crystal; system; theory; remark; result
F-covered α-cristobalite SiO2(101) (F coverage = 4.9 nm⁻²); "C atom (bonded to H, N and C; one of 2 alike) of intact adsorbed pyridine, coverage = 0.61/nm2"; PBEsol ΔSCF on r2SCAN+rVV10 geometries; not checked against measurements; core-level C 1s binding-energy shift (relative to C bonded to H, N and C in gaseous pyridine) 1.01 eV
β-Si3N4(0001) surface with 6.0 NH2 and 6.0 NH groups per nm²; "C atom (in C5H15N2Si; bonded to 3 H and Si) of the adsorbed product of the step N-H* + SiMe2(NMe2)2 → N-SiMe(NMe2)2* + CH4, coverage = 0.67/nm2"; HSE06 ΔSCF on r2SCAN+rVV10 geometries; "not checked against measurements; the product may have lower forms"; C 1s binding energy shift relative to C bonded to 3 H and one Si in gas-phase SiMe2(NMe2)2 -1.36 eV
pristine Mo(110); "C atom (bonded to 3 H and C; C-C 1.51 Å) of intact adsorbed acetone, coverage = 0.89/nm2"; PBEsol ΔSCF on r2SCAN+rVV10 geometries; not checked against measurements; core-level C 1s binding-energy shift (relative to C bonded to 3 H and C in gaseous acetone, after adding the adsorbate-free surface's work function) -1.85 eV
clean α-Al2O3(0001) surface; "C atom (bonded to 3 H and N; one of 2 alike) of intact adsorbed SiMe3(NMe2), coverage = 0.73/nm2"; PBEsol ΔSCF on r2SCAN+rVV10 geometries; not checked against measurements; XPS chemical shift of C 1s with respect to C bonded to 3 H and one N in gaseous (dimethylamino)trimethylsilane -0.14 eV
AlN(10-10), with one NH2 on each top Al and one H on each top N; "C atom (in C2H7AlN; bonded to 2 H, C and Al) of the adsorbed product of the step N-AlEt2* + NH3 → N-AlEt(NH2)* + C2H6 (earlier: AlEt3 monomer binds at N-H and loses Et as C2H6), coverage 1.08 per nm²"; HSE06 ΔSCF on r2SCAN+rVV10 geometries; "not checked against measurements; the product may have lower forms"; carbon 1s core-electron binding energy shift (ΔCEBE) from C bonded to 2 H, C and Al in an isolated Al(C₂H₅)₃ molecule -1.50 eV
(2×2)-O_hcp/Ru(0001) at θ_O = 0.25; "C atom (bonded to 2 H, N and C; C-N 1.48 Å, C-C 1.54 Å) of intact adsorbed trimethyl(pyrrolidino)silane, coverage = 0.99/nm2"; PBEsol ΔSCF on r2SCAN+rVV10 geometries; "not checked against measurements; the hole is probably overscreened in this small cell"; core-level C 1s binding-energy shift (relative to C bonded to 2 H, N and C in gaseous SiMe3(NC4H8), after adding the adsorbate-free surface's work function) -0.29 eV
bare monoclinic HfO2(-111); "C atom (bonded to 3 H and C; one of 2 alike) of intact adsorbed acetylacetone (enol), coverage 0.76 per nm²"; HSE06 ΔSCF on r2SCAN+rVV10 geometries; "not checked against measurements; at best metastable, as a reacted form is lower"; C 1s chemical shift ΔE_b against C with 3 H and one C as neighbours (the heavy one at 1.49 Å) in acetylacetone vapour -1.20 eV
amorphous InGaZnO4 with 6.9 OH per nm²; "C atom (bonded to H and 2 C; one of 3 alike) of intact adsorbed MgCp2, coverage 0.86 per nm²"; r2SCAN ΔSCF on r2SCAN+rVV10 geometries; "not checked against measurements; one small patch, and a learned potential made the glass; the surface is metastable, as it has a lower form; partly dissociated, with a bond stretched by over 18%; a bond of the surface opens"; "ΔE_B(C 1s) relative to C bound to H, 2 C and Mg in the free Mg(C5H5)2 molecule -1.33 eV; initial-state part of the C 1s shift (relative to C bonded to H, 2 C and Mg in gaseous MgCp2) -0.05 eV; final-state (screening) part of the C 1s shift (relative to C bonded to H, 2 C and Mg in gaseous MgCp2) -1.28 eV"
pristine W(110); "C atom (in C4H4; bonded to H and 2 C, and to 2 W of the surface) of reacted thiophene (split into C4H4 (on W) and S (on W)), coverage = 0.88/nm2"; RPBE ΔSCF on r2SCAN+rVV10 geometries; "not checked against measurements; other products may be lower"; core-level C 1s binding-energy shift (relative to C bonded to H and 2 C in gaseous thiophene, after adding the adsorbate-free surface's work function) -1.32 eV
hydroxylated monoclinic ZrO2(-111), with 4.5 bridging OH per nm²; "C atom (bonded to 3 H and Si; one of 3 alike) of intact adsorbed SiMe3Cl, coverage 0.75 per nm²"; PBEsol ΔSCF on r2SCAN+rVV10 geometries; "not checked against measurements; at best metastable, as a reacted form is lower"; core-level shift (CLS) of C 1s relative to the C atom with 3 H and one Si as nearest neighbors in the free Me3SiCl molecule -0.35 eV